| Formula | Symmetry | Case | Functional | Remark | Surface formation energy [J/m^2] |
|---|---|---|---|---|---|
| CrNbCN | R3m | (11-20) facet, 7.6 Å film | HSE06 | doubtful: it includes the strain energy of another functional's geometry | 3.7 |
| Zr2TiGa2 | P4/mbm | (100) surface, 7.0 Å film | HSE06 | doubtful: it includes the strain energy of another functional's geometry | 2.2 |
| ZrGeO4 | I41/a | (101) facet, 8.8 Å film | LDA | doubtful: it includes the strain energy of another functional's geometry | 2.0 |
| Zr2BTe | P63/mmc | (11-20) facet, 5.4 Å film | HSE06 | doubtful: it includes the strain energy of another functional's geometry | 1.9 |